When DyCoO3 [Pnma] (at 600 K) is calculated with r2SCAN+U, the ω at 50% κph accumulation is 72 cm^-1 and the ω at 90% κph accumulation is 281 cm^-1.
When half-Heusler ZrCoAs (at 300 K) is calculated with r2SCAN meta-GGA, the ω at 50% κph accumulation is 129 cm^-1 and the ω at 90% κph accumulation is 206 cm^-1.
When monoclinic ZrO2 (at 600 K) is calculated with r2SCAN meta-GGA, the ω at 50% κph accumulation is 104 cm^-1 and the ω at 90% κph accumulation is 369 cm^-1.
When Cu4O(PO4)2 [Pnma, orthorhombic] (at 300 K) is calculated with r2SCAN meta-GGA, the ω at 50% κph accumulation is 39 cm^-1 and the ω at 90% κph accumulation is 224 cm^-1.
We ran r2SCAN meta-GGA on K2MgF4 [I4/mmm, tetragonal] (at 300 K) and found that its ω at 50% κph accumulation is 84 cm^-1 and its ω at 90% κph accumulation is 356 cm^-1.
When InGa4Sb5 [R3m, rhombohedral] (at 300 K) is calculated with r2SCAN+rVV10, the ω at 50% κph accumulation is 39 cm^-1 and the ω at 90% κph accumulation is 89 cm^-1.
We ran r2SCAN meta-GGA on Ru5Si3 [Pbam, orthorhombic] (at 600 K) and found that its ω at 50% κph accumulation is 68 cm^-1 and its ω at 90% κph accumulation is 181 cm^-1.
When Ge [P43212] (at 600 K) is calculated with r2SCAN meta-GGA, the ω at 50% κph accumulation is 41 cm^-1 and the ω at 90% κph accumulation is 87 cm^-1.
When CuFeF6 [R-3, rhombohedral] (at 600 K) is calculated with r2SCAN+U, the ω at 50% κph accumulation is 85 cm^-1 and the ω at 90% κph accumulation is 306 cm^-1.
When Ca2Zn2As3 [C2/m, monoclinic] (at 300 K) is calculated with r2SCAN meta-GGA, the ω at 50% κph accumulation is 44 cm^-1 and the ω at 90% κph accumulation is 121 cm^-1.
We ran r2SCAN meta-GGA on ZrP2S6 [P42/m, tetragonal] (at 600 K) and found that its ω at 50% κph accumulation is 35 cm^-1 and its ω at 90% κph accumulation is 104 cm^-1.
We ran r2SCAN meta-GGA on Sr2BiIn3O8 [R3m] (at 300 K) and found that its ω at 50% κph accumulation is 39 cm^-1 and its ω at 90% κph accumulation is 129 cm^-1.
We ran r2SCAN meta-GGA on LiBaAgGeS4 [I-4, tetragonal] (at 300 K) and found that its ω at 50% κph accumulation is 29 cm^-1 and its ω at 90% κph accumulation is 83 cm^-1.
When löllingite (FeAs2) (at 300 K) is calculated with r2SCAN meta-GGA, the ω at 50% κph accumulation is 127 cm^-1 and the ω at 90% κph accumulation is 228 cm^-1.
When Ag2Ga2Te3Se [C2, monoclinic] (at 300 K) is calculated with r2SCAN+rVV10, the ω at 50% κph accumulation is 26 cm^-1 and the ω at 90% κph accumulation is 81 cm^-1.
When Ba2HOAt [C2/m, monoclinic] (at 300 K) is calculated with r2SCAN+rVV10, the ω at 50% κph accumulation is 37 cm^-1 and the ω at 90% κph accumulation is 282 cm^-1.